Simulation summary

Within MS0, Cu8Sn3 (space group C2/m) (remark: doubtful: it includes the strain energy of another functional's geometry) is found to have an energy of formation of 0.02 eV/atom.
Within PET-OMat-S (machine-learned potential), PdFe8Pt3 (space group P2/m) is found to have an energy of formation of -0.10 eV/atom.
Cu10AlIn (space group P-62m) was studied in r²SCAN, where its energy of formation equals -0.05 eV/atom.
FeMg4Ni4Ru3Ti4 (space group P-43m) was studied in PET-OMat-S (machine-learned potential), where its energy of formation equals -0.29 eV/atom.